Q: What does LAK on r2SCAN geometries give for an In atom (bonded to 6 O at 2.10 to 2.29 Å) (the higher in coupling of 2 such) in non-crystalline In-Zn oxide of metal composition In:Zn = 5:1 (undefected host, quenched structure no. 6) (remark: such values missed their lab check, which had only other elements; a learned potential made the glass; the sign means little, as η is near 1)?
A: The quadrupole coupling C_Q of ¹¹⁵In is -102 MHz.

Q: What does r²SCAN give for Ni3Si (Pm-3m) (L12 structure, in shear on (111) along [11-2], other stresses relaxed)?
A: The distance between the Ni-Si neighbours that the load stretches most (at 0% shear strain) is 2.448 Å, the distance between the Ni-Si neighbours that the load stretches most (at 1.4% shear strain) is 2.463 Å and the distance between the Ni-Si neighbours that the load stretches most (at 3.5% shear strain) is 2.487 Å.